Simulation summary

Crystal & Symmetry & Case & Method & Result & experiment \\
\hline
CuIn₃Se₅ & P1 & - & r²SCAN+rVV10 & density 5.54 g/cm³; energy above competing phases 5 meV/atom; cohesive energy 3.44 eV/atom & - \\
zinc-blende magnesium monoxide & - & - & r2SCAN & density 2.82 g/cm³; energy above competing phases 151 meV/atom; cohesive energy 5.10 eV/atom & MgO (Fm-3m): cohesive energy = 1000 kJ/mol; MgO (magnesia, Fm-3m): density = 3.58 g/cm³ \\
CuPdSe₂ & Pmna & - & r²SCAN+rVV10 & density 6.48 g/cm³; energy above competing phases 51 meV/atom; cohesive energy 3.73 eV/atom; states at Fermi level 0.29 per eV per atom & - \\
Dy₅S₄ & R3̄m & - & r2SCAN & density 7.71 g/cm³; states at Fermi level 0.51 per eV per atom & - \\
SrRu & Pm3̄m & NM calculation & r2SCAN & density 6.86 g/cm³; cohesive energy 3.11 eV/atom; states at Fermi level 1.97 per eV per atom & - \\
TiCrAs2 & P-3m1 & - & r2SCAN & density 6.08 g/cm³; energy above competing phases -2 meV/atom; cohesive energy 4.21 eV/atom; states at Fermi level 0.36 per eV per atom & - \\
Y5Te4Se & I4/m & - & r²SCAN+rVV10 & density 6.15 g/cm³; energy above competing phases 49 meV/atom; cohesive energy 5.08 eV/atom; states at Fermi level 0.43 per eV per atom & - \\
CdGaSbS & R3m & - & r2SCAN & density 5.13 g/cm³; energy above competing phases 14 meV/atom; cohesive energy 2.85 eV/atom & - \\
L10 PdAg & - & - & r2SCAN & density 11.12 g/cm³; energy above competing phases 16 meV/atom; cohesive energy 3.55 eV/atom; states at Fermi level 0.37 per eV per atom & - \\
GdO(NO₃) (gadolinium oxynitrate) & Cmme & - & r²SCAN+rVV10 & density 4.98 g/cm³; energy above competing phases 57 meV/atom; cohesive energy 5.18 eV/atom & - \\
LaPt₄Zn₆ & P6̄m2 & - & r2SCAN & density 11.69 g/cm³; energy above competing phases 23 meV/atom; cohesive energy 3.89 eV/atom; states at Fermi level 0.27 per eV per atom & - \\
Ho₂ScSiSe₂ & Immm & - & r2SCAN & density 6.79 g/cm³; energy above competing phases 27 meV/atom; states at Fermi level 0.29 per eV per atom & - \\
BaAl₂Sb₂O₇ & R32 & - & r²SCAN+rVV10 & density 4.46 g/cm³; energy above competing phases 28 meV/atom; cohesive energy 5.51 eV/atom & - \\
Sm₃Hg₅Cd & P6₃/mcm & - & r2SCAN & density 11.59 g/cm³; energy above competing phases 11 meV/atom; states at Fermi level 0.55 per eV per atom & - \\
TaNb2W2 & Cmcm & - & PBEsol & density 14.62 g/cm³; energy above competing phases 18 meV/atom; states at Fermi level 0.84 per eV per atom & - \\
Ga₁₅Sn₈TaO₃₂ & P1 & - & r2SCAN & density 5.25 g/cm³; energy above competing phases 133 meV/atom; cohesive energy 4.80 eV/atom & - \\
Ti8ON3 & Cmmm & - & r2SCAN & density 4.98 g/cm³; energy above competing phases 8 meV/atom; cohesive energy 6.14 eV/atom; states at Fermi level 0.45 per eV per atom & - \\
YZnPO & R3̄m & - & r2SCAN & density 5.09 g/cm³; energy above competing phases -39 meV/atom; cohesive energy 5.04 eV/atom & - \\
Ca₅Dy₃Mn₃Ti₅O₂₄ & P1 & - & HSE06 & density 5.49 g/cm³; energy above competing phases 21 meV/atom & - \\
Pd4Ag3 & Immm & - & r2SCAN & density 11.23 g/cm³; energy above competing phases 13 meV/atom; cohesive energy 3.63 eV/atom; states at Fermi level 0.52 per eV per atom & - \\
Sb4As2Se3 & C2/m & - & r²SCAN+rVV10 & density 5.83 g/cm³; energy above competing phases 76 meV/atom; cohesive energy 2.91 eV/atom & - \\
PbS (lead monosulfide) & Cmcm & - & r²SCAN+rVV10 & density 7.70 g/cm³; energy above competing phases 19 meV/atom; cohesive energy 3.74 eV/atom & PbS (Fm-3m): cohesive energy = 570 kJ/mol (heats of formation); PbS (cubic, Fm-3m): density = 7500 kg/m³ (299 K) \\
orthorhombic dicalcium silicide & - & - & r²SCAN+rVV10 & density 2.20 g/cm³; energy above competing phases -45 meV/atom; cohesive energy 3.65 eV/atom & density = 2.17 g/cm³ (PbCl2 type) \\
monoclinic strontium aluminosilicate & C2/c & - & r2SCAN & density 3.07 g/cm³; energy above competing phases 8 meV/atom; cohesive energy 6.42 eV/atom & density = 3.08 g/cm³ (monocelsian) \\